Computed values

PBEsol predicts that CuCo5 in Cmmm has a longitudinal speed of sound in a polycrystal of 6.224 km/s, a transverse speed of sound in a polycrystal of 3.320 km/s and an elastic Debye temperature of 503.5 K.

TASK predicts that trigonal Nb2WSi3C6 in P3m1, no. 156 has a density of states within about 0.4 eV of the Fermi level of 0.342 states/eV per atom.

PET-OMat-S+D3(BJ) (machine-learned potential) predicts that tetragonal Sc4In3N7 in I4mm, no. 107 (remark: without LO-TO splitting) has a highest zone-center phonon frequency of 630 cm-1.

HSE12s+SOC gives trigonal Mg3Pd4Al2 in P-3m1, no. 164 a density of states within about 0.2 eV of the Fermi level of 0.290 states/eV per atom.

PBEsol predicts that monoclinic Ni2Pd8Ga in C2/m, no. 12 has a formation energy of -0.15 eV/atom.

SevenNet-l3i5 (machine-learned potential) predicts that hexagonal YIrAl in P-62m, no. 189 has a bulk modulus of 121 GPa.

PBEsol predicts that tetragonal Mg2Y3 in P4/mmm, no. 123 has a density of states within about 0.2 eV of the Fermi level of 1.301 states/eV per atom.

BEEF-vdW predicts that tetragonal FeCoGa in I4mm, no. 107 has a volume of 12.3 Å³/atom.

PBEsol predicts that rhombohedral Tl4SnSe8 in R3m, no. 160 (-1.5% uniaxial strain along [0001]) has an energy relative to the unstrained cell of 0.872 meV/atom and a uniaxial stress, positive in tension of -0.620 GPa.

PBEsol gives PdPt3Ge8 in Pm-3m a refractive index at 193 nm of 1.296 and an extinction coefficient at 193 nm of 2.693.

M06-SX gives pyrite-type TiO2 in Pa-3 an onset of strong absorption (10 per μm) of 4.171 eV, a reflectance at 589 nm of 21.08 %, a refractive index at 589 nm of 2.697, an extinction coefficient at 589 nm of 0.000, a refractive index at 193 nm of 1.772 and an extinction coefficient at 193 nm of 1.604. When TiO2 (phase not stated) is measured, the refractive index is 2.58.

r2SCAN predicts that orthorhombic RuAl2 in Fddd, no. 70 (+1.2% uniaxial strain along [010]) has an energy relative to the unstrained cell of 1.909 meV/atom and a uniaxial stress, positive in tension of 3.643 GPa.

MS2 predicts that AlB2-type TaB2 in P6/mmm, no. 191 (+3.6% uniaxial strain along [11-20]) has a density of states within about 0.2 eV of the Fermi level of 0.329 states/eV per atom, a mean Fermi velocity of 8.762 10⁵ m/s, an energy relative to the unstrained cell of 18.29 meV/atom and a uniaxial stress, positive in tension of 16.86 GPa.

PBEsol gives rhombohedral GeC in R3m, no. 160 a calculated band gap of 1.78 eV.

MACE-MPA-0 (machine-learned potential) gives tetragonal ScCa2TaO6 in P4/mmm, no. 123 a volume of 13.2 Å³/atom.

r2SCAN gives orthorhombic TiWCu2Rh2 in Imm2, no. 44 a volume of 13.9 Å³/atom.

HISS predicts that Ba4Pt in Pm-3m (-0.75% biaxial strain in the (001) plane) has a density of states within about 0.2 eV of the Fermi level of 0.750 states/eV per atom, an energy relative to the unstrained cell of 0.699 meV/atom and a mean in-plane stress, positive in tension of -0.257 GPa.

HSE06 gives tetragonal MnZn2InN in P4/mmm, no. 123 (on the lattice of MnCo2InN) a net magnetic moment of 0.60 μB/atom.

r2SCAN+rVV10 gives triclinic C10H14O4Pt in P-1, no. 2 (at 3 GPa) a density of 2.886 g/cm³, a mean distance to the nearest neighbour of 1.171 Å, a shortest distance from C to its first shell of neighbours of 1.080 Å, a longest distance from C to its first shell of neighbours of 1.491 Å and a change in volume of -13.32 %.

rVV10 gives monoclinic TiTaSnS6 in Cm, no. 8 a density of states within about 0.2 eV of the Fermi level of 0.289 states/eV per atom.

PET-OMat-S (machine-learned potential) gives Zr3Ti2VNi2 in C2 (remark: without LO-TO splitting) a highest zone-center phonon frequency of 277 cm-1.

r2SCAN+rVV10 gives monoclinic C10H8BrSb3O2 in P21/m, no. 11 a hole mass (harmonic mean over directions) of 0.638 m_e.

PBEsol gives trigonal Pb3Ge3S2Se4 in P-3m1, no. 164 an elastic constant C44 of 58.65 GPa, a Poisson's ratio (Hill average) of 0.245, a longitudinal speed of sound in a polycrystal of 3.973 km/s, a transverse speed of sound in a polycrystal of 2.309 km/s and an elastic Debye temperature of 265.0 K.

HSE06 gives BeP2 in P21/c (at 10 GPa) a lattice constant a of 7.914 Å, a lattice constant b of 6.650 Å, a lattice constant c of 6.828 Å, a density of 2.686 g/cm³, a mean distance to the nearest neighbour of 2.064 Å and a shortest distance from Be to its first shell of neighbours of 2.055 Å. As measured, BeP2 (phase not stated) at ambient pressure has a density of 2.49 g/cm³.